Calculated properties

CoPtNi3Al3 in Pm, monoclinic, neutral aluminum-on-nickel antisite defect (site 2 of 3), 24-atom host supercell by OFR2 -> density of states within about 0.4 eV of the Fermi level 0.537 states/eV per atom